| Crystal | Symmetry | Case | Theory | Nearest-neighbor distance averaged over all atoms [Å] | Film thickness (nucleus to nucleus) [Å] | Closest atom–atom distance [Å] |
|---|---|---|---|---|---|---|
| ZrTi6Ge4 | R-3m | (0001) face, 21.1 Å thick | r2SCAN meta-GGA | 2.689 | 19.69 | 2.661 |